crystal & case & functional & remark & result \\
\hline
V_N near the interface of SiO2 and Si3N4, with SiO2 on top & site in the amorphous Si3N4 film, 0.3 Å off interface 2, CN = 3 (Si) & HSE & one site in one model & spin-only total magnetic moment of the supercell, charge state +1 0.00 μB; nearest Si–Si spacing across the vacancy for q = +1 2.29 Å \\
pristine Cu(111) after an uptake of 9.1 F atoms nm⁻² & recoil ejection of CuF from the surface, kick along the outward normal to the group CuF as a whole with ligands that it shared with its neighbours, which has 9 Cu-Cu, 1 Cu-F and 2 F-Cu bonds to the surface and whose Cu lies 1.33 Å below the highest atom, 0.66 nm² cell at 0 K & r²SCAN & - & average QTAIM charge of the Cu atoms directly bonded to it before the impulse 0.20 e; average QTAIM charge of the F atoms directly bonded to it before the impulse -0.67 e \\